Computed values

compound & case & method & remark & shortest edge length of the pseudo-cubic unit cell [Å] & middle pseudocubic lattice parameter [Å] & largest of the three pseudocubic cell lengths [Å] \\
\hline
monoclinic ZrO2 (P21/c) containing V substituents at 12.5% of cation sites, with charge neutrality kept by cation vacancies at 3.12% of cation sites & fully relaxed, single Zr27V4O64 SQS & r²SCAN & not checked against measurements & 5.113 & 5.153 & 5.374 \\
P42/nmc-phase Hf0.5Zr0.5O2 with 3.12% O-site vacancies left uncompensated & -2% biaxial strain relative to the polar phase's (111) plane, lowest-energy orientation for this phase, one Hf16Zr16O62 SQS cell & r2SCAN+rVV10 & not checked against measurements; the tetragonal cell is distorted, and is tetragonal only on average; the atoms moved further after the cell was relaxed, which leaves some stress & 5.048 & 5.048 & 5.195 \\
t-phase HfO2 (space group P42/nmc) with 6.25 cation% Sc and 6.25 cation% Nb & fully relaxed, single Hf28Sc2Nb2O64 SQS & r2SCAN+rVV10 & not checked against measurements & 5.049 & 5.050 & 5.183 \\
Pbca-phase HfO2:Si (Si on 3.12% of cation sites) containing uncompensated vacancies on 3.12% of O sites & fully relaxed, single Hf31SiO62 SQS & r²SCAN & not checked against measurements & 4.991 & 5.069 & 5.233 \\